K2LaHoS4 (space group P2/m) was studied in r²SCAN+rVV10 (remark: 4f levels left out), where its convex hull distance ΔE_hull equals 14 meV per atom and its calculated density equals 3.94 g/cc. Mn2Ni5Ge (space group Pbam) was studied in r²SCAN, where its magnitude of C_Q(Ge) equals 12.1 MHz and its maximum germanium nuclear quadrupole resonance (NQR) frequency equals 1.94 MHz. C28H26N4NiO10 (space group P-1) was studied in r²SCAN+rVV10, where its average partial charge on nitrogen by Bader partitioning equals -1.33 e, its average partial charge on hydrogen by Bader partitioning equals 0.24 e, its average partial charge on nickel by Bader partitioning equals 1.33 e, its average partial charge on carbon by Bader partitioning equals 0.37 e and its average partial charge on oxygen by Bader partitioning equals -1.24 e. Sr2PdCu6Si (space group R-3m) was studied in r²SCAN, where its reflectivity (450 nm) equals 54 %, its reflectivity (550 nm) equals 58 %, its reflectivity (633 nm) equals 63 % and its reflectivity (650 nm) equals 64 %.